DFT results

r2SCAN ΔSCF on r2SCAN+rVV10 geometries gives a surface Ga atom (bonded to 3 O, and to O of the adsorbate; 1.3 Å below the adsorbate-free surface's top heavy atom) beside reacted hexafluoroacetylacetone (enol) (split into C5HF6O2 (on Ga) and H (on O)) on amorphous InGaZnO₄ surface at a coverage of 6.9 OH per nm² (adsorbed at an areal density of 0.86/nm²) (remark: its lab check passed, but had no case like this; one small patch, and a learned potential made the glass; the surface is metastable, as it has a lower form; other products may be lower) a XPS chemical shift of Ga 2p3/2 from the substrate component of 0.93 eV, an initial-state Ga 2p3/2 chemical shift referenced to the substrate signal of 0.56 eV and a final-state (screening) contribution to the Ga 2p3/2 binding energy shift from the substrate line of 0.37 eV.